LDA gives CdGa2As2 (space group Cmmm) (remark: doubtful) a DOS within ~0.2 eV of EF of 0.403 states/eV per atom.